Crystal; Space group; System; Functional; Result
monoclinic BaSrPtBr; P21/m; cell parameters taken from BaSrPtI; DFT-r2SCAN; N(E) within ~0.2 eV of EF 0.385 states/eV per atom
B2 NiMn; Pm-3m; -; LDA (VWN); "N(E) within ~0.2 eV of EF 0.802 states/eV per atom; average Fermi velocity 3.489 10⁵ m/s; degree of spin polarisation around EF -62.01 %; maximum local spin moment 3.367 μ_B"